First-principles data

Task: estimate the r2SCAN+rVV10 result for Na3AcSb2Se6 [C2/m].
Answer: conduction-band effective mass along b 0.46 m₀, effective mass of electrons at an angle of 9° to the normal of the (100) plane 0.61 m₀ and me* at 9° from c 2.9 m₀

Task: estimate the r²SCAN result for L12 TaIr3 [Pm-3m].
Answer: Bader partial charge averaged over Ta sites 1.80 e and Bader partial charge averaged over Ir sites -0.60 e

Task: estimate the r²SCAN result for CuInHfSeS2 [Cmcm].
Answer: ΔEf -1.02 eV atom⁻¹

Q: What does r²SCAN give for CoIr [P-6m2]?
A: The ε2^inter(0.5 eV) is 33, the ε2^inter(0.75 eV) is 29, the ε2^inter(1 eV) is 33, the ε2^inter(1.25 eV) is 41, the ε2^inter(1.5 eV) is 52 and the ε2^inter(2 eV) is 40.

Q: What does r2SCAN+rVV10 give for RaSr4Cl10 [R-3m]?
A: The in-plane (ab) electron effective mass is 0.40 m₀ and the electron effective mass along c is 0.59 m₀.

Q: What does r²SCAN give for YZnAl [C2/m]?
A: The zz component of the Al electric-field-gradient tensor in its principal axis system is 1.77 ×10²¹ V/m², the ηQ(Al) is 0.13, the abs(CQ) for Al is 6.29 MHz and the highest nuclear quadrupole resonance frequency of aluminum is 1.88 MHz.

Q: What does r2SCAN shifted to the HSE06 gap give for Sr3Ca4Sn4 [Immm]?
A: The real part of the refractive index for E ∥ a at 589 nm is 3.67, the refractive index nb at 589 nm is 5.07 and the refractive index at 589 nm for light polarized along c is 4.51.

Task: estimate the r2SCAN+rVV10 result for Sr2NpZrS6 [P2_1/c].
Answer: average volume of strontium atoms by Bader partitioning 18.9 Å³, average volume of neptunium atoms by Bader partitioning 18.7 Å³, average volume of zirconium atoms by Bader partitioning 12.4 Å³ and average volume of sulfur atoms by Bader partitioning 29.7 Å³